[r2SCAN] YAl3N4 [Cm]: ratio of bulk to shear moduli (K/G) = 2.63, compressional wave velocity = 8.13 km/s, transverse acoustic velocity = 4.09 km/s, mean acoustic wave velocity = 4.58 km/s, Debye temperature TD = 592 K, minimum lattice thermal conductivity κ_min = 1.7 W/m·K
[r2SCAN] Pd8Si2Bi [C2/m]: free-carrier plasma frequency = 4.74 eV, √⟨v_F²⟩ = 5.94 ×10⁵ m/s, ρλ = 13.7 ×10⁻¹⁶ Ω m², ħω_p,min = 4.05 eV, maximum plasma frequency = 5.13 eV, product of bulk resistivity and mean free path (ρ0λ) along the optimal axis = 11.9 ×10⁻¹⁶ Ω m²
[r2SCAN] ordered Ga0.875Al0.125 [Fm-3m]: volume = 18 Å³ per atom
[r2SCAN+U] FeRuO4 [P21/c]: hole band mass in a direction inclined at 10° to [100] = 0.84 m_e, hole effective mass along [010] = 1.2 m_e, m* of holes at 10° from the normal to (001) = 1.8 m_e
[r2SCAN] Sc4Rh2Ga [R-3m]: imaginary dielectric function ε2 (interband only) at 3 eV = 11, imaginary dielectric function ε2 (interband only) at 5 eV = 11
[r2SCAN] NiIr3 [Imm2]: volume = 14 Å³ per atom
[r2SCAN] MoCr [Pm-3m]: lightness in the CIE L*a*b* color space = 82, a* coordinate in CIELAB color space = -1, CIELAB b* (+ yellow, − blue) = 2, colour coordinate C* (CIELAB) = 2
[r2SCAN] CaTiPt2Zn [I-4m2]: imaginary dielectric function ε2 (interband only) at 3 eV = 16, imaginary dielectric function ε2 (interband only) at 5 eV = 8.2
[r2SCAN] Sr2IrPtGa4 [Amm2]: ΔHf = -0.7 eV atom⁻¹
[r2SCAN] SrAuScSe3 [P21/m]: mean atoms-in-molecules (AIM) charge on Sr = 1.52 e, mean atoms-in-molecules (AIM) charge on Au = -0.16 e, mean atoms-in-molecules (AIM) charge on Sc = 1.81 e, mean atoms-in-molecules (AIM) charge on Se = -1.06 e
[r2SCAN] Sr2Ni2Zn [C2/c]: imaginary dielectric function ε2 (interband only) at 0.5 eV = 65, imaginary dielectric function ε2 (interband only) at 0.75 eV = 37, imaginary dielectric function ε2 (interband only) at 1 eV = 27, imaginary dielectric function ε2 (interband only) at 1.25 eV = 23, imaginary dielectric function ε2 (interband only) at 1.5 eV = 19, imaginary dielectric function ε2 (interband only) at 2 eV = 13
[r2SCAN+rVV10] SrSn2Te3 [Immm]: calculated minimum direct band gap = 0.83 eV, calculated band gap including spin-orbit coupling = 0.67 eV
[r2SCAN] La3Al2O7 [I4/mmm]: shortest Al–O distance = 1.89 Å, shortest La–O distance = 2.44 Å
[HSE06] CsTmCdBr6 [P312] (remark: 4f levels left out): calculated band gap = 4.7 eV
[r2SCAN] tetragonal YOF [P4/nmm]: electron mass m* in the basal (ab) plane = 0.87 m_e, c-axis electron effective mass = 1.1 m_e
[r2SCAN+rVV10 shifted to the HSE06 gap] Cs3NdHo2Se6 [C2/m]: refractive index in the long-wavelength limit = 2.29, high-frequency relative permittivity = 5.22, real refractive index (589 nm) = 2.43, Δn (long-wavelength limit) = 0.077, Δn at 589 nm = 0.109, νd = 11
[r2SCAN] Hf2GeSb [P63/mmc]: reflection dip wavelength λ_dip = 400 nm, R at the reflectance dip = 42 %
[r2SCAN+rVV10] CsEuS2 [R-3m]: absorptive part ε2 of the interband dielectric function averaged from 800 to 2500 nm = 2.4
[r2SCAN] CaAg7Ga5 [Imm2]: hyperbolic bandwidth = 0.00 eV, absorptive part ε2 of the interband dielectric function averaged from 800 to 2500 nm = 66
[r2SCAN] SrAgInSn2 [I-4m2], Mössbauer hyperfine parameters of 119Sn: chemical isomer shift of tin relative to SnO2 or CaSnO3 = 1.97 mm/s, quadrupole splitting ΔEQ of Sn = 0.98 mm/s, Vzz at the Sn nucleus = -11.4 ×10²¹ V/m², Sn quadrupolar asymmetry parameter ηQ = 0.46
[r2SCAN] Hf2V3Ir [R-3m]: absolute value of eQV_zz/h at the vanadium nucleus = 2.12 MHz, highest NQR transition frequency for V = 0.421 MHz
[r2SCAN] CaNpO4 [C2/m]: net spin moment = 0.2 μB/atom
[r2SCAN] Y3Ir2Al9 [Immm]: volume = 18 Å³ per atom
[r2SCAN] V3Cr2Ru [P4/mmm]: V 3d electron count per atom (filled states) = 3.8, occupied V 3d band center relative to the Fermi level = -2.01 eV, Cr 3d electron count per atom (filled states) = 5.2, occupied Cr 3d band center relative to the Fermi level = -1.80 eV, Ru 4d electron count per atom (filled states) = 7.3, occupied Ru 4d band center relative to the Fermi level = -3.34 eV